Simulation summary

r²SCAN predicts that SnGe3Te4 (R-3m) has a ΔH$_f$ of -0.06 eV per atom.
DFT-LDA predicts that Sc$_2$AuIn$_8$ (#123) has a computed energy band gap of 0.00 eV.